Compound & Space group & Theory & Density of states at the Fermi level [per eV per atom] \\
\hline
Ca2ZrRuO6 & P21/c, #14 & DFT (r2SCAN) & 0.10 \\